Crystal; Symmetry; Functional; E_form [eV/atom]
La₂AgAl₇ intermetallic; P4mm, no. 99; DFT (r2SCAN); -0.4